Calculated properties

formula, space group, case, method, me* [m0]
BaPbCa2SbBiS, I4mm, -, TASK, 0.40
HgZn2SSe2, No. 8, -, WC, 0.06
K3NaO2, P-3m1, -, HSE06 hybrid DFT, 0.48
ZrPtSSe3, Pm, "sheet, 1 layer", HSE06+D3, 0.38
MgI2 (magnesium iodide), No. 156, -, optB86b-vdW, 0.54
RhAsP, No. 14, -, GGA-PBEsol, 0.39
ordered Zn0.75Hg0.25S, No. 186, -, GGA-PBEsol, 0.13
BaSrSnO4, No. 63, -, PBEsol+D3, 0.36